First-principles data

Crystal, Space group, Method, Mean atomic volume [Å3/atom]
YZn₂AlSe₅, R3m, optB86b-vdW, 24.8
Cu2Pd3Te4, P-3m1, r²SCAN+rVV10, 20.2
BaCuFeF₆, Pnma, r²SCAN+U, 13.8
Pb₂TiO₄, P4₂/mbc, r²SCAN+rVV10, 15.9